DFT results

The reaction [C4H9O3P]H* + Hf(OtBu)4 → [C4H9O3P]Hf(OtBu)3* + tBuOH (Hf(OtBu)4 = tetrakis(tert-butoxo)hafnium) at a full inhibitor layer of butylphosphonic acid (bound by BuPO3H2 + OH* → PC4H10O3* + H2O; 3.4 per nm²), less one molecule per cell, on amorphous SiO2 with 4.1 OH per nm² (1.45 nm² cell, gas at 10 Pa) was studied in transition-state theory on HSE06-D3(BJ)//r2SCAN+rVV10 (remark: not checked against measurements; a chelated product may be lower; an upper limit; one patch of a glass that a learned potential made; the slab has a lower form; with estimated vibrations), where its log10 of the net rate per site in s⁻¹, ignoring competing reactions (150 °C) equals 4.1, its log10 of the net rate per site in s⁻¹, ignoring competing reactions (250 °C) equals 4.0 and its log10 of the net rate per site in s⁻¹, ignoring competing reactions (350 °C) equals 4.0. The reaction Hf(NMe2)4 → C8H23HfN4* + H* (by C-H scission; Hf(NMe2)4 = tetrakis(dimethylamido)hafnium) at a full inhibitor layer of butanethiol (bound by BuSH → C4H9S* + ½ H2; 5.7 per nm²), less one molecule per cell, on clean Ru(0001) (lateral cell area 1.57 nm², under 10 Pa of gas) was studied in transition-state theory on optB88-vdW//r2SCAN+rVV10 (remark: not checked against measurements; a product has no bond to the surface, and might desorb; an unconfirmed saddle; assumes that the H is carried off; with estimated vibrations), where its log10 of the net rate per site in s⁻¹, ignoring competing reactions (150 °C) equals -21.9, its log10 of the net rate per site in s⁻¹, ignoring competing reactions (250 °C) equals -19.0 and its log10 of the net rate per site in s⁻¹, ignoring competing reactions (350 °C) equals -17.0. Within transition-state theory on optB88-vdW//r2SCAN+rVV10, the reaction C3H9Si* + H2O → C3H10Si + OH* at a full inhibitor layer of (dimethylamino)trimethylsilane (bound by SiMe3(NMe2) → SiC3H9* + C2H6N*; 1.3 per nm²) on clean C54-TiSi2(001) surface (lateral cell area 1.57 nm², under 10 Pa of gas) (remark: r2SCAN+rVV10 missed its lab check on layers' densities and losses; the slab has a lower form; with estimated vibrations) is found to have a log10 of the net rate per site in s⁻¹, ignoring competing reactions (150 °C) of 3.2, a log10 of the net rate per site in s⁻¹, ignoring competing reactions (250 °C) of 2.8, a log10 of the net rate per site in s⁻¹, ignoring competing reactions (350 °C) of 2.5 and a log10 of the net rate per site in s⁻¹, ignoring competing reactions (450 °C) of 2.3. Within transition-state theory on rev-vdW-DF2//r2SCAN+rVV10, the reaction Hf(NMe2)4 → C8H23HfN4* + H* (by C-H scission; Hf(NMe2)4 = tetrakis(dimethylamido)hafnium) at a full inhibitor layer of ethanol (bound by EtOH → C2H5O* + ½ H2; 4.7 per nm²) on clean Cu(111) (lateral cell area 1.48 nm², under 10 Pa of gas) (remark: not checked against measurements; a product has no bond to the surface, and might desorb; assumes that the H is carried off; no saddle was found; the inhibitors move aside, over an unknown barrier; the products lie above the transition state; with estimated vibrations) is found to have a log10 of the net rate per site in s⁻¹, ignoring competing reactions (150 °C) of -15.7, a log10 of the net rate per site in s⁻¹, ignoring competing reactions (250 °C) of -13.7 and a log10 of the net rate per site in s⁻¹, ignoring competing reactions (350 °C) of -12.2. Within transition-state theory on r2SCAN+rVV10, the reaction N-H* + Ru(EtCp)2 → N-Ru(EtCp)* + EtCpH (Ru(EtCp)2 = bis(ethylcyclopentadienyl)ruthenium) at a full inhibitor layer of acetylacetone (enol) (bound by Hacac + NH2* → C5H7O2* + NH3; 3.4 per nm²) on amorphous Si3N4 with 4.3 NH2 and 4.3 NH per nm² (1.16 nm² cell, gas at 10 Pa) (remark: not checked against measurements; from a constrained structure, not a true saddle; its edge-sharing tetrahedra may be unusually reactive; one patch of a glass that a learned potential made; the final products' energy is unknown; the slab has a lower form; with estimated vibrations) is found to have a log10 of the net rate per site in s⁻¹, ignoring competing reactions (150 °C) of -68.8, a log10 of the net rate per site in s⁻¹, ignoring competing reactions (250 °C) of -56.0 and a log10 of the net rate per site in s⁻¹, ignoring competing reactions (350 °C) of -47.2. Within transition-state theory on rev-vdW-DF2//r2SCAN+rVV10, the reaction [C2H3O2]* + HfCl4 → Cl* + [C2H3O2]HfCl3* at a full inhibitor layer of acetic acid (bound by AcOH + OH* → C2H3O2* + H2O; 5.4 per nm²) on a-Al2O3 with an OH site density of 7.2 sites/nm² (lateral cell area 1.11 nm², under 10 Pa of gas) (remark: not checked against measurements; one patch of a glass that a learned potential made; the product can fall back, so it assumes a further step that takes 1 s; the reference layer relaxed to a lower form; the slab has a lower form; with estimated vibrations) is found to have a log10 of the net rate per site in s⁻¹, ignoring competing reactions (150 °C) of -24.4, a log10 of the net rate per site in s⁻¹, ignoring competing reactions (250 °C) of -20.8 and a log10 of the net rate per site in s⁻¹, ignoring competing reactions (350 °C) of -19.8. The reaction Mo(CO)6 → Mo(CO)5* + CO* at a full inhibitor layer of butanal (bound by butanal → C4H7O* + ½ H2; 4.0 per nm²), less one molecule per cell, on clean W(110) (lateral cell area 1.48 nm², under 10 Pa of gas) was studied in transition-state theory on optB88-vdW//r2SCAN+rVV10 (remark: not checked against measurements; an upper limit; with estimated vibrations), where its log10 of the net rate per site in s⁻¹, ignoring competing reactions (150 °C) equals 4.2, its log10 of the net rate per site in s⁻¹, ignoring competing reactions (250 °C) equals 4.2 and its log10 of the net rate per site in s⁻¹, ignoring competing reactions (350 °C) equals 4.1. Within transition-state theory on optB88-vdW//r2SCAN+rVV10, the reaction Ru(EtCp)(dmpd) → Ru(EtCp)* + dmpd* (Ru(EtCp)(dmpd) = (2,4-dimethylpentadienyl)(ethylcyclopentadienyl)ruthenium) at a full inhibitor layer of butanethiol (bound by BuSH → C4H9S* + ½ H2; 5.6 per nm²) on clean (100) surface of TiN (lateral cell area 1.78 nm², under 10 Pa of gas) (remark: not checked against measurements; a surface atom is drawn up, over an unknown barrier; from a constrained structure, not a true saddle; its electronic state is in doubt; the final products' energy is unknown; the inhibitors move aside, over an unknown barrier; the reference layer relaxed to a lower form; the top may be a constrained point on the way into the layer; with estimated vibrations) is found to have a log10 of the net rate per site in s⁻¹, ignoring competing reactions (150 °C) of -92.5, a log10 of the net rate per site in s⁻¹, ignoring competing reactions (250 °C) of -75.1 and a log10 of the net rate per site in s⁻¹, ignoring competing reactions (350 °C) of -63.2. Within transition-state theory on optB88-vdW//r2SCAN+rVV10, the reaction SiH2(NEt2)2 → C8H21N2Si* + H* (by C-H scission; SiH2(NEt2)2 = bis(diethylamino)silane) on clean Mo(110) (lateral cell area 1.12 nm², under 10 Pa of gas) (remark: r2SCAN+rVV10 missed its lab check on sticking probabilities; crowded by its periodic images; with estimated vibrations) is found to have a log10 of the net rate per site in s⁻¹, ignoring competing reactions (150 °C) of 4.2, a log10 of the net rate per site in s⁻¹, ignoring competing reactions (250 °C) of 4.2, a log10 of the net rate per site in s⁻¹, ignoring competing reactions (350 °C) of 4.2 and a log10 of the net rate per site in s⁻¹, ignoring competing reactions (450 °C) of 4.2. The reaction O-H* + MoCl5 → O-MoCl4* + HCl at a full inhibitor layer of trimethoxy(propyl)silane (bound by Si(nPr)(OMe)3 + H* → SiC5H13O2* + CH4O; 2.3 per nm²) on hydroxylated monoclinic ZrO2(-111), with 4.5 bridging OH per nm² (1.33 nm² cell, gas at 10 Pa) was studied in transition-state theory on HSE06-D3(BJ)//r2SCAN+rVV10 (remark: not checked against measurements; a higher saddle may lie on the way; a product has no bond to the surface, and might desorb; a surface atom is drawn up, over an unknown barrier; from a constrained structure, not a true saddle; other bonds change too; with estimated vibrations), where its log10 of the net rate per site in s⁻¹, ignoring competing reactions (250 °C) equals -23.5, its log10 of the net rate per site in s⁻¹, ignoring competing reactions (400 °C) equals -18.3 and its log10 of the net rate per site in s⁻¹, ignoring competing reactions (550 °C) equals -15.0. Within transition-state theory on rev-vdW-DF2//r2SCAN+rVV10, the reaction O-H* + MoCl5 → O-MoCl4* + HCl at a full inhibitor layer of butanethiol (bound by BuSH + OH* → C4H9S* + H2O; 3.3 per nm²), less one molecule per cell, on a-HfO2 with an OH site density of 6.7 sites/nm² (lateral cell area 1.19 nm², under 10 Pa of gas) (remark: not checked against measurements; one patch of a glass that a learned potential made; with estimated vibrations) is found to have a log10 of the net rate per site in s⁻¹, ignoring competing reactions (250 °C) of 4.1. The reaction pyridine → C5H4N* + H* (by C-H scission) on wz-CoO(0001) with 5.7 bridging OH nm⁻², as a model of the native oxide on cobalt (lateral cell area 1.40 nm², under 10 Pa of gas) was studied in transition-state theory on optB88-vdW//r2SCAN+rVV10 (remark: r2SCAN+rVV10 missed its lab check on sticking probabilities; a by-product's leaving isn't counted; a lower path may exist; includes a rearrangement of the surface; other bonds change too; the product can fall back, so it assumes a further step that takes 1 s; this method nearly closes the oxide's gap), where its log10 of the net rate per site in s⁻¹, ignoring competing reactions (150 °C) equals -3.5, its log10 of the net rate per site in s⁻¹, ignoring competing reactions (250 °C) equals -4.7, its log10 of the net rate per site in s⁻¹, ignoring competing reactions (350 °C) equals -6.0 and its log10 of the net rate per site in s⁻¹, ignoring competing reactions (450 °C) equals -6.9.